{"compound": "SrAs", "space_group": "P-6m2, hexagonal", "method": "r²SCAN and r²SCAN+rVV10", "electronic permittivity": 8.16, "ionic permittivity": 4.28, "refractive index": 2.86, "birefringence": 1.096, "reflectance below the gap": 0.232, "electronic polarisability [Å³ per formula unit]": 10.3}
{"compound": "wurtzstannite CZGS", "method": "DFT-HSE06", "electronic permittivity": 6.56, "refractive index": 2.56, "birefringence": 0.104, "reflectance below the gap": 0.192, "electronic polarisability [Å³ per formula unit]": 23.0, "experiment": "Cu2ZnGeS4 (phase not stated): electronic permittivity = 6.3 (Sellmeier extrapolation to infinite wavelength, spectroscopic ellipsometry), refractive index = 2.65 (at 886 nm, at photon energy 1.4 eV)"}
{"compound": "tungstic oxide (WO3)", "space_group": "R-3c, rhombohedral", "method": "DFT-r2SCAN", "remark": "has imaginary modes", "electronic permittivity": 7.91, "refractive index": 2.81, "birefringence": 0.056, "reflectance below the gap": 0.226, "electronic polarisability [Å³ per formula unit]": 8.69, "highest polar longitudinal frequency [cm-1]": 913, "experiment": "WO3 (P21/c): electronic permittivity = 5 (300 K), refractive index = 2.5 (single crystal, 298 K, mean of principal indices, modified Chaulnes method), size of the birefringence = 0.42 (single crystal, 298 K, maximum birefringence, modified Chaulnes method)"}
{"compound": "Cd5(BO3)3Cl", "space_group": "Cm, monoclinic", "method": "DFT-r2SCAN", "electronic permittivity": 3.58, "ionic permittivity": 10.4, "refractive index": 1.89, "birefringence": 0.088, "reflectance below the gap": 0.095, "electronic polarisability [Å³ per formula unit]": 25.0}
{"compound": "BaPdO3", "space_group": "P6_3mc, hexagonal", "method": "DFT-HSE06", "electronic permittivity": 5.03, "refractive index": 2.24, "birefringence": 0.705, "reflectance below the gap": 0.147, "electronic polarisability [Å³ per formula unit]": 10.3}
{"compound": "Mg2FeTa2O8", "space_group": "C2/c, monoclinic", "method": "DFT-HSE06", "electronic permittivity": 3.86, "refractive index": 1.97, "birefringence": 0.076, "reflectance below the gap": 0.106, "electronic polarisability [Å³ per formula unit]": 17.1}
{"compound": "Ba4GaTaO8", "space_group": "Cmmm", "method": "DFT-r2SCAN", "electronic permittivity": 4.15, "ionic permittivity": 20.9, "refractive index": 2.04, "birefringence": 0.011, "reflectance below the gap": 0.117, "electronic polarisability [Å³ per formula unit]": 26.8}
{"compound": "huntite-type neodymium ferroborate", "method": "r²SCAN+U and HSE06", "electronic permittivity": 3.87, "refractive index": 1.97, "birefringence": 0.085, "reflectance below the gap": 0.106, "electronic polarisability [Å³ per formula unit]": 23.8, "highest polar longitudinal frequency [cm-1]": 1427}
{"compound": "YSeF", "space_group": "Cmcm", "method": "DFT-r2SCAN", "electronic permittivity": 4.70, "ionic permittivity": 7.41, "refractive index": 2.17, "birefringence": 0.572, "reflectance below the gap": 0.136, "electronic polarisability [Å³ per formula unit]": 8.67}
{"compound": "Y2Ag2SeS3", "space_group": "Cm, monoclinic", "method": "DFT-HSE06", "electronic permittivity": 6.67, "refractive index": 2.58, "birefringence": 0.127, "reflectance below the gap": 0.195, "electronic polarisability [Å³ per formula unit]": 28.2}
{"compound": "K2Mn3(SO4)3(OH)2·2H2O", "space_group": "Cmc2_1, orthorhombic", "method": "DFT-HSE06", "electronic permittivity": 2.47, "refractive index": 1.57, "birefringence": 0.013, "reflectance below the gap": 0.049, "electronic polarisability [Å³ per formula unit]": 27.2}
{"compound": "Ca3WO6", "space_group": "P21/c", "method": "DFT-HSE06", "electronic permittivity": 3.82, "refractive index": 1.95, "birefringence": 0.034, "reflectance below the gap": 0.104, "electronic polarisability [Å³ per formula unit]": 14.8}